PBEsol+DMFT run on ε-Fe5Al8 finished: max. long-lived d moment (PM state) = 1.300 Bohr magnetons, instantaneous d-shell moment (maximum over sites) = 2.051 Bohr magnetons
PBEsol+DMFT run on MoVTe4 (P-3m1), Al substituting for V, 1 in 6 finished: max. long-lived d moment (PM state) = 1.751 Bohr magnetons, instantaneous d-shell moment (maximum over sites) = 2.501 Bohr magnetons
PBEsol+DMFT run on Mg2GaPN4 (Pmn21), Cu dopant on a Mg site, dopant: Cu, 25% finished: max. long-lived d moment (PM state) = 0.911 Bohr magnetons, instantaneous d-shell moment (maximum over sites) = 0.970 Bohr magnetons
PBEsol+DMFT run on MgNi2Sb (Fm-3m), (110) surface, 4.3 Å film finished: max. long-lived d moment (PM state) = 0.072 Bohr magnetons, instantaneous d-shell moment (maximum over sites) = 0.903 Bohr magnetons, quasiparticle mass enhancement = 1.322